First-principles data

Mg(ClO4)2 (space group P-1); r2SCAN+rVV10; net spin moment 0.00 Bohr magnetons per atom